rhombohedral SiGe in No. 166, +1% [0001] uniaxial strain
functional: r²SCAN
electron effective mass: 0.22 m_e

CdHgTe2 in R-3m
functional: GGA-PBE
atomic volume: 29.0 Å^3/atom